When monoclinic Cs<sub>3</sub>Nb<sub>2</sub>S<sub>11</sub> (cesium niobium sulfide) (P2<sub>1</sub>/c) is calculated with r2SCAN+rVV10, the shear modulus is 6.3 GPa, the Young's modulus is 16.9 GPa, the Poisson ratio is 0.34, the density is 3.34 g/cm³, the hydrostatic bulk modulus is 17.4 GPa and the universal anisotropy index is 1.0.